DFT results

With OFR2, we obtain for Nb4CrOsB4 [P4/m] an atomic volume of 12 Å³ per atom. With r²SCAN, we obtain for CaCu2As2 [P4/nmm] a heat of formation of -0.6 eV atom⁻¹. Calculations on Zn2In2GaGe [P-1] (P-1 chemical order, 33% hetero-pairs) with r²SCAN yield an atomic volume of 20 Å³ per atom. With PBEsol, we obtain for PbMoO4 [I41/amd] (constrained to the BaMoO4 lattice) a hole effective mass (harmonic mean over directions) of 0.808 m0. Calculations on Bi3InS6 [R3m] with r2SCAN+D3(BJ) yield an atomic volume of 25 Å³ per atom. With PBEsol, we obtain for Ba2MgSeO6 [Fm-3m] a heat of formation of -2.1 eV atom⁻¹. Calculations on Nb3Mo2Ru [Cmmm] (+0.75% biaxial strain in the (001) plane) with r²SCAN yield a distance from Ru to its farthest first-shell neighbor of 2.793 angstrom and an εzz (z normal to the (001) plane) of -0.490 %. Calculations on MgHgSi2P4 [I-4] with PBEsol yield an atomic volume of 21 Å³ per atom. Calculations on HfVCo2B6 [C2/m] with r2SCAN+rVV10 (remark: doubtful: it includes the strain energy of another functional's geometry) yield a heat of formation of -0.6 eV atom⁻¹. Calculations on YbFCl [P4/nmm] (under an applied pressure of 12 GPa) with HSE06 (remark: doubtful: two programs disagree under PBEsol) yield an atomic volume of 14 Å³ per atom. Calculations on Sr2LaNbO6 [C2/m] with vdW-DF3-opt2 yield a computed band gap of 3.2 eV. Calculations on Zr3S3Se2Te [Cm] with HSE06+D3(BJ) yield a computed band gap of 0.5 eV.